## MnFePt$_6$ in P4/mmm
DFT-PBEsol results
density: 18.45 g/cm³
mean distance to the nearest neighbour: 2.721 Å
lattice constant a: 3.862 Å
lattice constant c: 7.730 Å
mean distance from the Pt site to its 12 nearest neighbours: 2.732 Å

## Hf$_2$GeSiO$_8$ in Cmm2
DFT-PBEsol results
density: 7.726 g/cm³
mean distance to the nearest neighbour: 1.873 Å
lattice constant a: 6.428 Å
lattice constant b: 6.473 Å
lattice constant c: 6.051 Å
mean distance from the Hf site to its 6 nearest neighbours: 2.067 Å

## HfVO4 in P-4m2
DFT-PBEsol results
density: 8.139 g/cm³
mean distance to the nearest neighbour: 1.976 Å
lattice constant a: 3.443 Å
lattice constant c: 5.049 Å
mean distance from the V site to its 4 nearest neighbours: 1.944 Å

## BiO$_2$ (bismuth dioxide) in I4$_1$/amd
DFT-r2SCAN results
density: 7.590 g/cm³
mean distance to the nearest neighbour: 2.219 Å
lattice constant a: 4.250 Å
lattice constant c: 11.68 Å
shortest distance from Bi to another atom: 2.219 Å

## A15 Mo$_3$Al in Pm-3n
DFT-PBEsol results
density: 8.771 g/cm³
mean distance to the nearest neighbour: 2.533 Å
lattice constant a: 4.922 Å
mean distance from the Mo site to its 14 nearest neighbours: 2.860 Å
measured: density = 8.2 g/cm³, a = 4.95 Å (A15)

## CdZnO2 in P4/nmm
rev-vdW-DF2 results
density: 6.079 g/cm³
mean distance to the nearest neighbour: 2.138 Å
lattice constant a: 4.095 Å
lattice constant c: 6.834 Å
mean distance from the Cd site to its 4 nearest neighbours: 2.194 Å

## hcp cadmium
DFT-PBE results
density: 8.124 g/cm³
mean distance to the nearest neighbour: 3.007 Å
lattice constant a: 3.007 Å
lattice constant c: 5.867 Å
mean distance from the Cd site to its 12 nearest neighbours: 3.208 Å
measured: density = 8650 kg/m³ (hcp, 293 K), a = 2.979, c = 5.618 Å (HCP)

## ordered Sc$_{0.25}$In$_{0.75}$N in Pm-3m, biaxial ε$_∥$ = -3%, (001) plane
DFT-PBEsol results
density: 7.790 g/cm³
mean distance to the nearest neighbour: 2.237 Å
shortest distance from N to its first shell of neighbours: 2.237 Å
longest distance from N to its first shell of neighbours: 2.371 Å
strain normal to the (001) plane: 2.789 %

## Pb$_3$Mg$_2$S$_3$Se$_2$ in R3m
DFT-PBE results
density: 6.285 g/cm³
mean distance to the nearest neighbour: 2.853 Å
lattice constant a: 4.068 Å
lattice constant c: 51.11 Å
mean distance from the Mg site to its 6 nearest neighbours: 2.752 Å

## PtHg3Se3Te in P4/mmm
DFT-r2SCAN results
density: 10.40 g/cm³
mean distance to the nearest neighbour: 2.824 Å
lattice constant a: 5.729 Å
lattice constant c: 5.647 Å
mean distance from the Hg site to its 6 nearest neighbours: 2.851 Å

## B1 lead telluride
DFT-PBE results
density: 7.845 g/cm³
mean distance to the nearest neighbour: 3.285 Å
lattice constant a: 6.569 Å
mean distance from the Te site to its 6 nearest neighbours: 3.285 Å
measured: density = 8.16 g/cm³ (altaite, 293 K), a = 6.46 Å (single crystal, 300 K)

## CaGa2As2 in R-3m
DFT-PBE results
density: 4.609 g/cm³
mean distance to the nearest neighbour: 2.615 Å
lattice constant a: 4.036 Å
lattice constant c: 25.23 Å
mean distance from the As site to its 3 nearest neighbours: 2.552 Å
measured: CaGa2As2 (trigonal): density = 4.793 g/cm³ (200 K, calculated from X-ray cell)